DFT results

At the rev-vdW-DF2 level, Ru(C6H6) on the Al-terminated (100) surface of RuAl (remark: this method missed its lab check) shows a formation energy relative to Ru(s), CH4(g) and H2(g) of 5.60 eV.
At the rev-vdW-DF2 on r2SCAN+rVV10 geometries level, the reaction Si-H + HCl → Si-Cl + H2 of one molecule with one Si-H bond in hydrogenated amorphous silicon carbide (a-SiC:H, 42 at.% H, Si40C44H60 cell) (one representative site, reacting bond 1.48 Å, attacked Si coordinated by H (1.48 Å) and 3 C (1.85, 1.87, 1.89 Å), leaving H by 1 Si) (remark: the same calculation in r2SCAN+rVV10 missed its lab check on reaction energies; the glass is a bond-switching model) shows a ΔE_rxn (vs. free molecule + empty glass, by-product removed to the gas phase, negative = favourable) of -0.56 eV.
According to scalar-relativistic r2SCAN, a two-atom system of uncharged V and I in free space (Φ = V/VC, with VC the bare-nucleus Coulomb repulsion, lowest electronic state found) (remark: not checked against measurements; r2SCAN's free V atom has a configuration that isn't the lowest in CCSD(T)) has a Coulomb screening factor for atoms 1.6 Å apart of 0.00130, a Coulomb screening factor for atoms 1.8 Å apart of 0.000457, a Coulomb screening factor for atoms 2 Å apart of -2.94e-05 and a Coulomb screening factor for atoms 2.2 Å apart of -0.000298.
According to r2SCAN+rVV10, the reaction O-AlMe2* + H → O-AlMe* + CH4 (ligand's removal by a hydrogen atom; following O-H* + AlMe3 → O-AlMe2* + CH4; the grafted Al is bonded to one O and one OH of the surface) on hydroxylated (101) surface of α-cristobalite SiO2, 4.9 OH nm⁻², all single silanols (A = 1.63 nm² per surface cell) (remark: not checked against measurements) has an adsorption energy prior to reaction, negative for binding of -0.10 eV, a reaction energy from separated reactants to separated products of -0.96 eV, an E(adsorbed products) − E(separated reactants), before desorption of -1.18 eV and an E_des of the gaseous product of 0.22 eV.
According to RPBE//rev-vdW-DF2, surface decomposition of CH3C(CH2)CH3* to CH3C(CH2)CH2* + H* on the Si termination of Mo3Si(110) (remark: the reactant is unbound in this method, so this means little) has an Ea from the adsorbed reactant of 0.71 eV.
At the transition-state theory on r2SCAN+rVV10 level, the reaction Hf(NMe2)4 → C8H23HfN4* + H* (by C-H scission; Hf(NMe2)4 = tetrakis(dimethylamido)hafnium) at a full inhibitor layer of iodoethane (bound by EtI → C2H4* + I* + ½ H2; 2.5 per nm²), less one molecule per cell, on bare Ru(0001) slab (1.57 nm² supercell, gas pressure 10 Pa) (remark: not checked against measurements; no path to this product was searched; the inhibitors move aside, over an unknown barrier; with estimated vibrations) shows a log10 of the back-reaction rate constant in s⁻¹ at 250 °C of 4.9.
At the PBEsol on HSE06 geometries level, F substituting for O in bixbyite yttria (charge 0, spin 1/2, about C1 symmetry, nucleus: Y with 6 O at 2.24 to 2.37 Å, 3.67 Å from the atom with the most spin) (remark: this charge is never the stable one) shows an atomic spin population (Voronoi partitioning) of 0.121 electrons.
According to PBEsol, the Lu vacancy on Al/Lu-terminated C15 Al2Lu(110) (most stable termination, unreconstructed) (remark: not checked against measurements; this ideal face wouldn't be stable in equilibrium) has an E_f^eff at 300 °C (relative to stoichiometric bulk) of 0.54 eV.
At the rev-vdW-DF2//r2SCAN+rVV10 level, the etch step (*N)2(*NH)SiF + HF(g) → (*N)2SiF2···*NH2 (HF adding across the Si-N back bond (to *NH); biaxially strained by +4%) on β-Si3N4(0001) with surface group densities of 6.0 nm⁻² for NH2 and 6.0 nm⁻² for NH (simulation cell of 1.62 nm²) (remark: r2SCAN+rVV10 missed its lab check on barriers; a higher saddle may lie on the way) shows an E_act (adsorbed reactants → TS) of 1.13 eV, a relative TS energy (separated reactants = 0) of 0.46 eV and a reverse activation barrier of 0.35 eV.
At the HSE06 on r2SCAN geometries level, an H atom (neighbours Zn at 1.66 Å (which has 3 O), In at 1.97 Å (4 O); nearest O at 2.55 and 2.59 Å) at an O vacancy holding one H (charge 0; as H on metal; the missing O was bonded to 1 Ga and 2 Zn; nearest metals Ga at 1.7 Å, Zn at 1.8 Å, Zn at 1.8 Å, In at 3.1 Å and Zn at 3.5 Å) in InGaZnO4 (amorphous, low density, 5.24 g/cm³) (remark: not checked against measurements; a learned potential made the glass; it may ionize in a larger cell; this form is never the stable one in HSE06) shows a ¹H isotropic hyperfine coupling constant of 90 MHz, a principal ¹H hyperfine coupling constant of least magnitude of 83.0 MHz, a middle eigenvalue of the ¹H hyperfine matrix (ordered by magnitude) of 83.0 MHz and a principal ¹H hyperfine coupling constant of greatest magnitude of 104 MHz.
According to scalar-relativistic r2SCAN, a two-atom system of uncharged O and Co in free space (lowest electronic state identified) has an excitation energy from the lowest to the next electron configuration found at 0.2 Å of 0.35 eV, an excitation energy from the lowest to the next electron configuration found at 0.45 Å of 0.77 eV, an excitation energy from the lowest to the next electron configuration found at 0.5 Å of 0.92 eV, an excitation energy from the lowest to the next electron configuration found at 0.8 Å of 1 eV, an excitation energy from the lowest to the next electron configuration found at 0.9 Å of 0.87 eV and an excitation energy from the lowest to the next electron configuration found at 1 Å of 0.80 eV.
At the rev-vdW-DF2//r2SCAN+rVV10 level, the reaction [C6H4S]H* + RuO4 → [C6H4S]ORuO2(OH)* at a full inhibitor layer of benzenethiol (bound by PhSH → C6H5S* + ½ H2; 5.4 per nm²) on bare Cu(111) (1.48 nm² cell) (remark: not checked against measurements; the adsorbed precursor is ionized, so this holds only at about one per cell) shows a surface reaction barrier starting from the adsorbed state of 0.91 eV.
At the r2SCAN+rVV10 with PBEsol's Born charges and ε∞ level, perovskite SrTiO3 with 1 Ti replaced by Ge in a supercell of 8 formula units (unstressed R-3 cell, pseudocubic setting a ≤ b ≤ c, monodomain, constant strain, 0 K) (remark: this method missed its lab check; a very soft mode makes the permittivity uncertain along one axis; functionals disagree over twofold along one direction; functionals disagree on whether it's polar; its symmetry isn't settled; omits the quantum motion that keeps real SrTiO3 non-polar) shows a Tr(ε_static)/3 of 500, a static dielectric constant ε0 in the a direction of 500, a b-axis static k value of 500 and a c-axis static κ of 500.
At the rev-vdW-DF2 level, SiCH3 adsorbed on the Co(0001) surface shows a net charge of the adsorbed species by Bader analysis of 0.44 e, a work function change upon adsorption at one adsorbate per 0.85 nm² of -0.66 eV and a highest-frequency harmonic mode of the adsorbate of 3027 cm⁻¹.
According to rev-vdW-DF2, NH2 adsorbed on Mo(321) (in-plane cell area 1.11 nm²) has a work function of the adsorbate-covered surface at 7.2 per nm² of 2.68 eV, an average Bader charge per adsorbate at a coverage of 7.2 nm⁻² of -0.53 e, a work function of the adsorbate-covered surface at 9.0 per nm² of 2.46 eV, an average Bader charge per adsorbate at a coverage of 9.0 nm⁻² of -0.54 e, a work function of the adsorbate-covered surface at 10.8 per nm² of 2.30 eV and an average Bader charge per adsorbate at a coverage of 10.8 nm⁻² of -0.53 e.
At the rev-vdW-DF2 level, Ni(CH2CHCH2)Cp adsorbed on Si-terminated NiSi2(111) precovered with 5.2 I per nm² (1.15 nm² cell) (remark: this method missed its lab check on clean surfaces) shows a formation energy (against Ni(CH2CHCH2)Cp(g)) of -1.01 eV.